According to vdW-DF-cx, BrMg2P (R3m, rhombohedral) has a mean electron effective mass of 0.19 m_e.
At the r2SCAN meta-GGA level, GeO6Sr2Ti (Fm-3m, cubic) (remark: doubtful) shows a mean electron effective mass of 1.65 m_e.
According to DFT (PBE), HfO8TiZr2 (C222, orthorhombic) has a mean electron effective mass of 0.92 m_e.
At the DFT (PBE) level, BaSrSb4O12 (P2/m) (-2.25% biaxial strain in the (001) plane) shows a mean electron effective mass of 0.42 m_e.
According to DFT (PBEsol), O6Pb2SnZr (Fm-3m, cubic) has a mean electron effective mass of 0.28 m_e.
According to WC, CSn (P63mc, hexagonal) (+1.5% uniaxial deformation along [1-100]) has a mean electron effective mass of 0.08 m_e.
At the WC level, B2S2Te (I41md, tetragonal) (at a pressure of 4.5 GPa) shows a mean electron effective mass of 1.02 m_e.
According to DFT (PBEsol), BrCl5Cs2Ge2 (Cmmm, orthorhombic) has a mean electron effective mass of 0.10 m_e.